According to r2SCAN meta-GGA, K3InP2 [No. 72] has a bulk modulus of 20 GPa. At the the study of adsorption in HSE06+D4 (starting from r2SCAN's structures) level, the (001) surface of Cu2MgO4 [I41/amd] shows an adsorption energy of OH by HSE06+D4 of 1.75 eV. At the r2SCAN+rVV10 level, BaPtGaSn2 [No. 107] shows a volume of 24.9 Å³/atom. According to r2SCAN meta-GGA, Sr2Pb(AsO4)2(11-23) [No. 166] has a surface energy of 0.67 J/m2.